{"formula": "[Sr(NO₃)(H₂O)₈]+ in water", "case": "capped square antiprismatic, singlet, ligand bound by 1 O; ligand, in any protonation state: nitrate", "xc": "B3LYP-D4/C-PCM with 12 explicit outer waters", "mean bond length from Sr to the ligand's O [Å]": 2.711, "mean bond length from Sr to water [Å]": 2.716, "number of hydrogen bonds donated to the outer waters": 13, "number of hydrogen bonds accepted from the outer waters": 7}